Simulation summary

1. tetragonal RhNiP in P4/nmm, no. 129, gold incorporated on the nickel sublattice, 1 of 8 replaced: r2SCAN+rVV10 substitutional energy 3.1 eV
2. cubic HfV2O7 in Pa-3, no. 205, germanium incorporated on the oxygen sublattice (next to 2 V), 1 of 28 replaced: r2SCAN substitutional energy 7.0 eV
3. monoclinic La6AuGa in C2/m, no. 12, indium incorporated on the gallium sublattice, 1 of 4 replaced: AM05 (remark: doubtful: it includes the strain energy of another functional's geometry) substitutional energy -0.4 eV
4. orthorhombic Pd3Se2 in Cmcm, no. 63, sulfur incorporated on the selenium sublattice (8-fold site), 1 of 12 replaced: MACE-MPA-0 (machine-learned potential) substitutional energy 0.3 eV